Computed values

## V_O near the a-SiO2/1L-MoS2 interface, layer: amorphous SiO2, distance from interface 1: 1.8 Å, bonded atoms: 2 Si
HISS results
remark: one site in one model; a metastable level in HSE06; includes a wider rearrangement of the stack; not converged with the cell's size; the same calculation in HSE06 missed its lab check
transition level above valence band of monolayer MoS2 (+2/+1): 1.18 eV

## H interstitial near the amorphous HfO2/monolayer MoS2 interface, 0.2 Å from interface 1 in a-HfO2, bonded to 1 O for q = +1 and to 1 Hf for q = -1
HSE06+D3(BJ) results
remark: one site in one model; one charge is only metastable; this method missed its lab check
transition level above valence band of monolayer MoS2 (+1/-1): 2.72 eV
transition level below conduction band of monolayer MoS2 (+1/-1): -0.60 eV
transition level above valence band of amorphous HfO2 (+1/-1): 3.54 eV
transition level below conduction band of amorphous HfO2 (+1/-1): 2.01 eV

## O dangling bond (backed by one Al) near the interface of amorphous Al2O3 on monolayer MoS2, 0.3 Å from interface 2 on the amorphous Al2O3 side
TASK results
remark: one site in one model; a nearby site is lower; a lower state of another sort isn't counted; includes a wider rearrangement of the stack; not converged with the cell's size; the same calculation in HSE06 missed its lab check
transition level above valence band of monolayer MoS2 (+1/-1): 1.44 eV

## S monovacancy near the interface of h-BN-capped monolayer MoS2, 1.5 Å from interface 2 on the monolayer MoS2 side, 3-fold Mo-coordinated site
HISS results
remark: one site in one model; includes a wider rearrangement of the stack; not converged with the cell's size; the same calculation in HSE06 missed its lab check
transition level above valence band of monolayer MoS2 (+1/0): 0.11 eV